Calculations on the reaction O-SiH2(NEt2)* + H2O + H2O → O-SiH2(OH)* + HNEt2 + H2O (co-reactant's ligand exchange; following O-H* + SiH2(NEt2)2 → O-SiH2(NEt2)* + HNEt2; the grafted Si is bonded to one O of the surface) on α-cristobalite SiO2(101) with 4.9 single silanols per nm² (1.63 nm² cell) with transition-state theory on RPBE//r2SCAN+rVV10 (remark: r2SCAN+rVV10 missed its lab check on barriers; a higher saddle may lie on the way) yield a log10 k_ads→TS (k in s⁻¹) at 100 °C of -3.8, a log10 k_ads→TS (k in s⁻¹) at 200 °C of -0.7, a log10 k_ads→TS (k in s⁻¹) at 300 °C of 1.3 and a log10 k_ads→TS (k in s⁻¹) at 400 °C of 2.7.
With transition-state theory on rev-vdW-DF2//r2SCAN+rVV10, we obtain for the reaction C2H4(g) → C2H4* (addition to dangling bonds; one C atom bonds to each site) at the two atoms of one dimer (bare Si and bare Si) on otherwise H-terminated Si(001)-(2×1) (2.36 nm² cell) (remark: r2SCAN+rVV10 missed its lab check on barriers) a log10 k_ads→TS (k in s⁻¹) at 1000 °C of 11.9.
With transition-state theory on r2SCAN+rVV10, we obtain for the reaction SiH3CH3(g) → SiH2CH3* + H* (dissociative adsorption; SiH2CH3 goes to the Ge atom and H to the Si atom) at neighbouring atoms of two dimers in one row (bare Si and bare Ge) on clean Si(001) 2×1 (2.36 nm² cell) (remark: this method missed its lab check on barriers; a state with two lone dangling bonds may have a lower, spin-polarized form) a log10 k_ads→TS (k in s⁻¹) at 800 °C of 9.7 and a log10 k_ads→TS (k in s⁻¹) at 1000 °C of 10.1.